Compound, Method, Remark, Allen–Feldman thermal conductivity κAF at T = 100 K [W/mK], Allen–Feldman thermal conductivity κAF at T = 150 K [W/mK], Allen–Feldman thermal conductivity κAF at T = 200 K [W/mK], Allen–Feldman thermal conductivity κAF at T = 250 K [W/mK], Allen–Feldman thermal conductivity κAF at T = 400 K [W/mK], Allen–Feldman thermal conductivity κAF at T = 500 K [W/mK]
"a-Te-Si-As (36 at.% Si and 24 at.% As, balance Te)", r2SCAN+rVV10, a learned potential made the glass; this method failed its lab check; its conductivities tend to be low, 0.121, 0.129, 0.133, 0.136, 0.139, 0.139